Task: estimate the PBEsol ΔSCF on r2SCAN+rVV10 geometries result for a surface Hf atom (bonded to 4 F and 4 O; 2.2 Å below the adsorbate-free surface's top heavy atom; one of 2 alike) beside intact adsorbed pyridine on fluorinated monoclinic HfO2(-111), with 18.3 F per nm² (coverage 0.76 per nm²) (remark: its lab check passed, but had no case like this; the surface is metastable, as it has a lower form; its calibration, in a metal, may not carry over; a bond of the surface opens; less sure for a transition metal in a compound).
Answer: core-level Hf 4f7/2 binding energy (from the vacuum level of the adsorbate-free surface, calibrated to one measured line) 24.17 eV